When GaSc2N3 in P3m1 is calculated with r²SCAN, the computed band gap E_g is 2.8 eV. When Al6N2P3As in P3m1 is calculated with HSE06, the computed E_g^dir is 0.166 eV, the arithmetic mean of the Voigt and Reuss shear moduli is 49.28 GPa, the Young's modulus (Voigt–Reuss–Hill average) is 127.7 GPa, the elastic tensor component C11 is 162.1 GPa, the elastic tensor component C12 is 74.15 GPa and the elastic tensor component C13 is 61.22 GPa. We ran PET-MAD-S 1.6 (machine-learned potential) on InAl3P3Bi in P3m1 (under 1.5 GPa) and found that its atomic volume is 24 A^3/atom. When BaRbP in P6_3/mmc is calculated with r²SCAN, the electron effective mass m* is 0.34 m_e. When AlHf4 in I4/m is calculated with GGA-PBEsol, the atomic volume is 20 A^3/atom. We ran HSE06 on LaAlSe2 in Pmn21 (remark: without LO-TO splitting) and found that its ω_max(Γ) is 348 cm-1. We ran GGA-PBEsol on SnLi2Na2O4 in C2/m (-1.5% uniaxial deformation along [100]) and found that its total (electronic + ionic) dielectric constant is 8. When NbTaZr in I4mm is calculated with HSE06, the formation enthalpy is 0.1 eV per atom. We ran GGA-PBEsol on Mn3Nb2Sc in P4/mmm (under 2 GPa) and found that its density of states within about 0.2 eV of the Fermi energy is 0.915 states/eV per atom, its spin polarization around the Fermi energy is -43.76 % and its largest local magnetic moment (spin contribution) is 0.564 μB. We ran r2SCAN+rVV10 on CaBa2F6 in Immm and found that its atomic volume is 17 A^3/atom. When Pd3CuW2 in Pmm2 is calculated with HSE06, the formation enthalpy is 0.1 eV per atom. When 1T-PdSe2 (under 20 GPa) is calculated with GGA-PBEsol, the density of states within about 0.2 eV of the Fermi energy is 0.390 states/eV per atom and the avg. Fermi velocity v_F is 6.658 10⁵ m/s.